When As substituting for Se (As_{Se}) (next to 1 Mo and 2 Ta) in a sheet of TaMoSe₄ (substituted fraction x = 1/24) is calculated with MACE-MPA-0 (machine-learned potential), the substitution energy is 1.27 eV.